crystal & space group & system & method & remark & result \\
\hline
amorphous SiO$_2$ with 4.1 OH/nm² & - & reaction [C4H10O3P]* + Ru(chd)(CO)3 → [C4H10O3P]Ru(chd)(CO)2* + CO (Ru(chd)(CO)3 = tricarbonyl(1,3-cyclohexadiene)ruthenium) at a full inhibitor layer of butylphosphonic acid (bound by BuPO3H2 + OH* → PC4H10O3* + H2O; 3.4 per nm²), 1.45 nm² surface unit cell & r2SCAN+rVV10 & not checked against measurements; one patch of a glass that a learned potential made; the slab has a lower form & reaction energy to the adsorbed products, relative to the separated reactants 0.76 eV; reaction energy between isolated reactants and isolated products 0.96 eV \\
InGaZnO$_4$ & P2/m, No. 10 & Mn substitutional on Ga (Mn$_{Ga}$), ordered cations, spin moment of 4 μB in the 0 charge state and 5 μB in the -1 charge state & DD-r2SCAN + one-dimensional multiphonon theory with HSE06 coupling & other routes probably dominate; such values missed their lab check badly, and real capture can be far faster & direct NMP hole capture cross section, 300 K, charge state -1 1.6e-22 cm² \\